DFT results

## amorphous indium gallium oxide with an atomic In:Ga ratio of 1:2, Ga atom (with a share of the trapped electrons; neighbours O at 1.87, 1.87 and 1.89 Å; nearest metal In at 2.49 Å; 1.61 Å from the defect) at an O vacancy (charge 0; the missing O was bonded to 1 In and 2 Ga; nearest metals Ga at 1.6 Å, Ga at 1.8 Å, In at 2.2 Å, Ga at 3.2 Å and Ga at 3.5 Å)
DFT (r2SCAN) results
remark: not checked against measurements; a learned potential made the glass; with the core hole its sign may differ
Ga 1s XPS binding energy shift (initial-state approximation) referenced to the mean of all Ga sites in the defect-free film: 0.39 eV
initial-state gallium 1s core-electron binding energy minus that of the same atom without the defect: 0.35 eV

## O vacancy occupied by two H atoms in amorphous InGaZnO₄ with a cooling rate of 270 K ps⁻¹
DFT (r2SCAN) results
remark: a learned potential made the glass; not checked against measurements
standard deviation among sites of the energy per H to fill the vacancy from gaseous H₂, empty vacancy at q = 0, filled vacancy at q = 0, Fermi level at the conduction band edge: 0.21 eV
standard deviation among sites of the energy per H to fill the vacancy from gaseous H₂, empty vacancy at q = +2, filled vacancy at q = 0, Fermi level at the conduction band edge: 0.41 eV

## free pair of neutral palladium and platinum atoms, state: lowest found, ratio: interaction energy / unscreened nuclear repulsion energy
scalar-relativistic r²SCAN results
remark: not checked against measurements
screening function at an interatomic distance of 0.9 Å: 0.00751
screening function at an interatomic distance of 1 Å: 0.00510

## non-crystalline In–Ga–Zn oxide with [In]:[Ga]:[Zn] = 3:1:1, In atom (bonded to 6 O; 3.69 Å from the defect) at an O vacancy holding two H (charge 0; as two H on metals; the missing O was bonded to 2 In and 2 Zn; nearest metals Zn at 1.9 Å, In at 2.2 Å, Zn at 2.5 Å, In at 2.5 Å and Zn at 3.0 Å)
HSE06 on r²SCAN geometries results
remark: such values missed their lab check, which had only other elements; a learned potential made the glass
QCC C_Q for In-115: -139 MHz

## clean Si₀.₅Ge₀.₅(001)-(2×1) at the in-plane lattice constant of Si (−2.0% strain), reaction SiH3CH3(g) → SiH2CH3* + H* (dissociative adsorption; SiH2CH3 goes to the Si atom and H to the Ge atom) at the two atoms of one dimer (bare Si and bare Ge), 2.36 nm² simulation cell
r²SCAN+rVV10 results
remark: one random arrangement of the alloy
ZPE correction to the activation barrier, relative to the adsorbed state: -0.03 eV
zero-point correction to ETS, with the separated reactants as the zero of energy: -0.02 eV
ΔE_ZPE of adsorption, prior to reaction: 0.02 eV
ZPE contribution to the overall reaction energy, from the separated reactants to the product: 0.03 eV

## amorphous organosilicate dielectric (SiCOH) averaging 0.67 methyl groups per silicon atom (simulated as Si₂₇C₁₈O₄₅H₅₄), reaction Si-O + HCl → Si-Cl + H-O of one molecule with one Si-O bond, one typical bond, r = 1.62 Å, θ(Si–O–Si) = 150°, nearest neighbors of attacked Si: 3 O and 1 C, of leaving O: 2 Si
rev-vdW-DF2 on r²SCAN+rVV10 geometries results
remark: not checked against measurements; the glass is a bond-switching model
pre-reactive complex energy relative to the separated reactants (free molecule and empty glass): -0.36 eV

## BCl₂ adsorbate on the (101) surface of α-cristobalite SiO₂ with a single silanol coverage of 4.9 per nm², coverage 0.61 per nm², reacted: split into BOHCl (with OH from the surface, unbound) and Cl (on Si), 1 B-Cl bond opened
HSE06-D3//r²SCAN+rVV10 results
remark: the same calculation in r2SCAN+rVV10 missed its lab check; other products may be lower
reaction energy for chemisorption from the gas, with reaction at the surface (negative = exothermic): -0.97 eV

## intermetallic Al₃Y (P6₃/mmc), native Al interstitial
RPBE + dilute-defect thermodynamics results
remark: not checked against measurements
effective E_f of the defect in stoichiometric material at low T: 3.06 eV

## non-crystalline LaAlO₃, reaction La-O + NH3 → La-NH2 + H-O of one molecule with one La-O bond, one representative scissile bond (2.33 Å), attacked La centre bound to 7 O, leaving-group O bound to 1 Al and 2 La at 98° and 131° to the scissile bond
transition-state theory on r²SCAN+rVV10 results
remark: not checked against measurements; a learned potential made the glass; other bonds change too; no tunnelling or back reaction
log10 of the pre-exponential factor in s⁻¹ at 25 °C, including the zero-point contribution: 14.5
log10 of the pre-exponential factor in s⁻¹ at 400 °C, including the zero-point contribution: 13.6
log10 of the pre-exponential factor in s⁻¹ at 900 °C, including the zero-point contribution: 13.4

## bare Mo(110), MoCl5 adsorbed on a full inhibitor layer of bis(dimethylamino)dimethylsilane (bound by SiMe2(NMe2)2 → SiC6H17N2* + ½ H2; 2.0 per nm²), 1.54 nm² cell
r²SCAN+rVV10 results
remark: not checked against measurements; the adsorbed precursor is ionized, so this holds only at about one per cell
E_ads of the molecule (negative = bound): -2.78 eV

## reaction ring-C6* → chain-C6* on Si-terminated C54-TiSi2(111), chain-C6: a chain of bare carbon atoms, ring-C6: a ring of bare carbon atoms
RPBE//rev-vdW-DF2 results
remark: not checked against measurements; the surface itself rearranges
reaction energy relative to isolated adsorbed species, without coadsorbate interactions: -0.87 eV

## dissociation of [AuCl₂(H₂O)₂]⁺ into [AuCl₂(OH)(H₂O)] and H⁺ in aqueous solution
r²SCAN-D4/SMD//B3LYP-D4 with 12 explicit outer waters results
remark: the same calculation in ωB97M-V/SMD missed its lab check; the method's mean absolute error on like measurements is 2.6 log units
acid dissociation exponent at 25 °C: -1.7

## wurtzite zinc oxide, Be atom occupying a Zn lattice site, neutral charge state
DFT (PBEsol) results
shortest Be–O interatomic distance: 1.70 Å
radial force constant of the shortest Be–O pair: 3.1 eV/Å²
Be–O distance (2nd to 4th nearest O atoms): 1.72 Å
Be–O stretching force constant for the 2nd to 4th nearest O atoms: 2.1 eV/Å²

## gaseous CH2CHCHCH
ωB97M-V//ωB97X-D3(BJ) results
remark: not checked against measurements
adiabatic electron affinity: 1.14 eV

## HfO₂(-111) (monoclinic, hydroxylated, 2.3 terminal OH + 2.3 bridging OH + 2.3 H₂O per nm²), C atom (in C2H3O2; bonded to 3 H and C) of reacted acetic acid (split into C2H3O2 (on Hf) and H (on O)), coverage = 0.76/nm2
r²SCAN ΔSCF on r²SCAN+rVV10 geometries results
remark: not checked against measurements; other products may be lower
chemical shift ΔEb of the carbon 1s binding energy relative to carbon bonded to 3 hydrogen atoms and to carbon in AcOH vapour: -1.32 eV
initial-state C 1s binding energy shift with respect to C bound to 3 H and another C in gaseous AcOH: -0.17 eV
relaxation contribution to the C 1s chemical shift, referenced to carbon bonded to 3 H and one C in the free AcOH molecule: -1.15 eV

## Si₄₀O₄₀N₁₈C₁₀H₁₄ model of amorphous SiOCN with 11 at.% hydrogen, reaction Si-O + NH3 → Si-NH2 + H-O of one molecule with one Si-O bond, lowest of all such bonds tested
PBE0-D3(BJ) on r²SCAN+rVV10 geometries results
remark: barely checked against measurements; the glass is a bond-switching model; probably about 0.2 eV too low, to judge by coupled cluster on molecules
energy of the transition state with respect to the separated reactants (free molecule and glass): 0.33 eV

## interstitial O near the interface of amorphous HfO2 on amorphous In3GaZn2O8, 0.9 Å into the amorphous HfO2 from interface 1, bonded to 2 Hf + 1 O at charge +1, bonded to 1 Hf + 1 In + 1 Zn at charge -2
DFT (r2SCAN) results
remark: one site in one model; the same calculation in HSE06 missed its lab check
trap energy ET − EV for the +1/0 transition, with respect to the a-In₃GaZn₂O₈ valence band: 0.20 eV
trap energy ET − EV for the 0/-2 transition, with respect to the a-In₃GaZn₂O₈ valence band: 0.63 eV

## monoclinic (P21/c) HfO2 with Ce on 12.5% of the cation sites, with the dopants filling adjacent cation planes in turn, normal to the polar phase's a axis, stress-free, Hf28Ce4O64 cell
hybrid DFT (HSE06) results
remark: not checked against measurements
one third of the trace of the optical dielectric tensor: 4.40

## w-Zn₀.₆₇Mg₀.₃₃O with 2.08% Ti and 2.08% compensating vacancies on the cation sublattice, relaxed lattice parameters and positions (zero stress), one Zn₃₀Mg₁₆TiO₄₈ SQS, no configurational averaging
DFT (r2SCAN) results
remark: not checked against measurements
cell parameter a: 3.258 Å
cell length c: 5.160 Å

## a regular Si-O bond near the interface of SiO2 on the polar faces of GaN, 1.3 Å into the amorphous SiO2 from interface 1, the Ga face, (0001), of GaN against SiO2, total charge 0, reaction: among the atoms of Si-O + H2, a step that breaks Ga-O and H-H and forms Ga-H and O-H
DFT (r2SCAN) results
remark: one path at one site in one model; a more direct path may be much lower; not checked against measurements
apparent activation energy relative to the separated neutral site and gas-phase H₂: 2.62 eV

## amorphous Si3N4 with 4.3 NH2 and 4.3 NH per nm², reaction N-H* + HfCl4 → N-HfCl3* + HCl at a full inhibitor layer of 2,2,6,6-tetramethyl-3,5-heptanedione (enol) (bound by Hthd + NH2* → C11H19O2* + NH3; 1.7 per nm²), less one molecule per cell,, 1.16 nm² cell, gas at 10 Pa
transition-state theory on ωB97M-V//r²SCAN+rVV10 results
remark: not checked against measurements; its edge-sharing tetrahedra may be unusually reactive; one patch of a glass that a learned potential made; the reference layer relaxed to a lower form; the slab has a lower form; with estimated vibrations
log10 of the site-normalised net rate (s⁻¹) at 150 °C, parallel reactions not considered: -2.0
log10 of the site-normalised net rate (s⁻¹) at 250 °C, parallel reactions not considered: 0.9
log10 of the site-normalised net rate (s⁻¹) at 350 °C, parallel reactions not considered: 2.8

## bixbyite indium(III) oxide, vacancy–C defect pair (V(O)–C(O)), charge +1, spin 1/2, about C1 symmetry, nucleus: C with 4 In at 2.11 to 2.45 Å, part of the defect and with the most spin
hybrid DFT (HSE06) results
remark: this charge is never the stable one
smallest-magnitude principal component of the carbon-13 HFC tensor: 5.29 MHz
principal ¹³C hyperfine coupling constant of intermediate magnitude: 7.09 MHz
largest-magnitude principal component of the carbon-13 HFC tensor: 185 MHz
core spin-polarisation contribution to the ¹³C Fermi contact term: -72.6 MHz

## Ge(100)-(2×1), with one OH and one H on each dimer, and every OH on the same side of the row, band of the bend of GeH bonded to three Ge (2 modes per cell) at the reacting site before the step O-H* + MoO2Cl2 → O-MoO2Cl* + HCl, 1.3 nm² cell
DFT (PBEsol) results
intensity-weighted mean harmonic frequency: 519 1/cm

## the aqueous conversion of [WO3F(OH)]²⁻ (distorted trigonal bipyramidal, singlet) to [WO3F(OH)(H2O)]²⁻ (octahedral, singlet), balanced by liquid water
PBE0-D3(BJ)/SMD//B3LYP-D4 with no outer waters results
remark: not checked against measurements
ΔG° at 25 °C: 25.1 kJ/mol

## dimerized Si(100)-(2×1) surface saturated with one H atom per dimer atom, reaction Ge2H6 → GeH2(GeH3)* + H* (opening one of the surface's Si-Si bonds), 1.18 nm² periodic slab model
HSE06-D3(BJ)//r²SCAN+rVV10 results
remark: r2SCAN+rVV10 missed its lab check on barriers
barrier height measured from the adsorbed state: 2.23 eV
ΔE‡ relative to the separated reactants: 1.69 eV

## oxygen vacancy (V_O) in amorphous indium gallium zinc oxide with In:Ga:Zn = 3:2:1, realization no. 2 of the 174-atom cell, electron chemical potential at the CBM, atomic reference ½O₂
HISS results
remark: a learned potential made the glass; not checked against measurements; corrected for the glass's own relaxation
E_form (q = +2, most stable site): 2.39 eV

## SiHF₃ adsorbed on the Si-terminated Mo₅Si₃(110) surface
rev-vdW-DF2 results
remark: some starts fell apart, so it may be short-lived
change in zero-point energy upon adsorption: 0.01 eV
q_Bader(ads): -0.06 e
ΔΦ upon adsorption (1 adsorbate per 1.01 nm²): 0.21 eV
harmonic ν_max of the adsorbate: 2277 1/cm

## gas-phase reaction WCl4(OiPr)2 → WCl4(OiPr) + OiPr
a collision-limit estimate on r²SCAN-D4//PBE0-D3(BJ) results
remark: not checked against measurements
upper-bound log10 k(p→∞) at 200 °C, with k in s⁻¹: -12.0
upper-bound log10 k(p→∞) at 300 °C, with k in s⁻¹: -6.2
upper-bound log10 k(p→∞) at 400 °C, with k in s⁻¹: -2.1

## GeMe4 adsorbed on bare Cu(111), coverage 1.14 per nm², intact
r²SCAN+rVV10 results
remark: this method missed its lab check
electronic adsorption energy ΔE_ads, exothermic negative: -0.47 eV

## TiO₂:Be (rutile, 1 Be_Ti + 1 V_O in 12 f.u.), lowest-energy config. found, stress σ = 0, s.g. P1
HSE06 on r²SCAN+rVV10 geometries results
remark: not checked against measurements
calculated band-gap energy: 3.61 eV

## intermetallic IrAl (Pm-3m), P bound to the Al vacancy, P neighbouring 8 Ir and 6 Al, vacancy creation included, P from PH₃ precursor giving off H₂, Al removed to its elemental phase
RPBE on rescaled r²SCAN geometries results
remark: not checked against measurements; the real crystal is probably full of vacancies, unlike this ideal one
solution energy E_sol excluding zero-point energy: 3.43 eV
impurity solution energy after r2SCAN zero-point correction: 3.23 eV

## monoclinic zirconium dioxide, H–C defect pair (Hᵢ–C(O)), ground-state configuration in each charge state
DD-r²SCAN results
remark: not checked against measurements
(3+/+) thermodynamic transition level above the valence band edge: 3.00 eV
dε(+3/+1)/dP, referenced to the VBM: -31 meV/GPa
pressure coefficient of the depth of the (+3/+1) charge transition level below the conduction band edge: 33 meV/GPa